- GaHf2C (space group R3m): DFT (PBEsol) (remark: doubtful: the average over energy may be far from the value at the Fermi level itself, and can even change the other way) density of electronic states g(E) within roughly 0.2 eV on either side of the Fermi level 0.273 states/eV per atom
- Mg2Ge2NSb3 (space group C2): hybrid DFT (HSE06) mean distance between the nitrogen site and the 4 closest atoms 2.001 Å
- Mg2BaP2O8 (space group P-3), ε_biax = -3% in the (0001) plane: hybrid DFT (HSE06) (remark: doubtful) hole effective mass (harmonic mean over directions) 4.845 m0
- Mn5Fe2Co3 (space group P4/mmm): MEAM (force field) bulk modulus 168 GPa
- CdPb4S3Se2 (space group I4/mmm): hybrid DFT (HSE06) calculated Eg^dir 1.021 eV, median energy of optical excitations 3.484 eV
- Ga6PtCa (space group P4/mmm): DFT (r2SCAN) lattice constant a 4.257 Å, c 8.294 Å, mass density 7.219 g/cc, average nearest-neighbour interatomic distance 2.617 Å
- AlIn3P3As (space group P3m1): DFT (PBEsol) mean atomic volume 24.7 Å3/atom
- Zn2HgTe3 (space group P1), -1.2% uniaxial strain along [001]: r2SCANh calculated Eg 0.98 eV